Calculated properties

surface reaction CH3CH2CH_ads → CH3CH2C_ads + H_ads on NiSi(010) terminated by both Ni and Si atoms (axis convention b < a < c) by r2SCAN+rVV10//rev-vdW-DF2 (remark: not checked against measurements) => reaction energy E_rxn, non-interacting separate adsorbates 0.16 eV
the reaction CH2CHCC* → CHCHCC* + H* on Si-terminated PtSi(011) (axes b < a < c) by optB88-vdW//rev-vdW-DF2 (remark: not checked against measurements; the surface itself rearranges) => reaction energy E_rxn, non-interacting separate adsorbates -0.32 eV
dissociation of adsorbed Ta(C2H4)(CH3)3Cl into adsorbed Ta(CH3)3Cl and C2H4 on the Al-terminated Al3Ta(110) surface by rev-vdW-DF2 (remark: this method puts whole depositions too far uphill) => reaction energy E_rxn, non-interacting separate adsorbates -0.56 eV
disordered RuO2 on Ru(0001) with an OH density of 3.8 nm⁻² (ruthenium native-oxide model), reaction TiCl4 → TiCl3* + Cl*, simulation cell cross-section 1.57 nm² by r2SCAN+rVV10 (remark: not checked against measurements; a structure isn't fully relaxed; one patch of a glass that a learned potential made; the reference surface relaxed to a lower form) => ΔE, separated reactants → adsorbed products, annealed surface -1.54 eV